We ran DFT (PBEsol) on Ba2In3Ga4Sn (space group C222, no. 21) and found that its density of states N(E) averaged over approximately EF ± 0.4 eV is 0.317 states/eV per atom.
We ran DFT (PBEsol) on Mg4ScTi3Rh4Pt4 (space group P-42m, no. 111) and found that its mean atomic volume is 15.1 Å³ per atom.